When B2O3 (C2) (gap: HSE06, wavelength: 200, thickness: 500) is calculated with r²SCAN+rVV10 with independent particles and HSE06's gap, at 200 nm, the refractive index n at 200 nm (below the direct band gap) is 1.61 and the Δn at 200 nm (for hν < direct Eg) is 0.116.